Compound & Symmetry & Method & Result \\
\hline
Co4Mn5S8Cl2 & P-4m2 & r²SCAN+rVV10 & formation energy with respect to competing phases 28 meV/atom \\
CaBi2Cl2 & R-3m & r²SCAN+rVV10 & formation energy with respect to competing phases 76 meV/atom \\
Gd3S5 & P1, triclinic & DFT (PBE) & formation energy with respect to competing phases 40 meV/atom \\
Rb4N5(N3)I2 & Amm2, orthorhombic & r²SCAN+rVV10 & formation energy with respect to competing phases 81 meV/atom \\
Tl3BaCl5 & I4/mmm, tetragonal & r²SCAN+rVV10 & formation energy with respect to competing phases 35 meV/atom \\
Ta2Re2Co3 & P6/mmm & DFT (r2SCAN) & formation energy with respect to competing phases 200 meV/atom; DOS at the Fermi level 0.78 per eV per atom \\
LaBiO2Cl2 & Pmma, orthorhombic & r²SCANh & formation energy with respect to competing phases -15 meV/atom \\
Ta2W3Re2Ni2 & I4/mmm & DFT (r2SCAN) & formation energy with respect to competing phases 58 meV/atom \\
HB3O5 & P21, monoclinic & DFT (PBE) & formation energy with respect to competing phases 128 meV/atom; cohesive energy 6.10 eV/atom \\
beta-HfNBr & - & r²SCAN+rVV10 & formation energy with respect to competing phases -157 meV/atom \\
Ta4FeNiB4 & P4/mnc, tetragonal & DFT (r2SCAN) & formation energy with respect to competing phases 42 meV/atom; DOS at the Fermi level 0.36 per eV per atom \\
K2Ba2W3O12 & P1, triclinic & DFT (r2SCAN) & formation energy with respect to competing phases 57 meV/atom \\